When Ga2AlP2As (space group P3m1) is calculated with PBE+D3, the directionally averaged hole effective mass (harmonic mean) is 0.233 m₀. We ran PBEsol on Na3AsS4 (space group P-421c) and found that its directionally averaged hole effective mass (harmonic mean) is 0.943 m₀, its Voigt–Reuss–Hill shear modulus is 8.17 GPa, its polycrystalline Young's modulus (Hill) is 22.14 GPa, its C11 is 48.63 GPa, its C12 is 12.53 GPa and its C13 is 15.96 GPa. When a two-dimensional (2D) nanosheet of 2H-molybdenum(IV) telluride (space group P6_3/mmc, #194) (1L) is calculated with LDA, the directionally averaged hole effective mass (harmonic mean) is 0.701 m₀. We ran PBE+D3(BJ) on a sheet of WMoSe4 (space group Pmmn) (4 layers) and found that its directionally averaged hole effective mass (harmonic mean) is 0.848 m₀.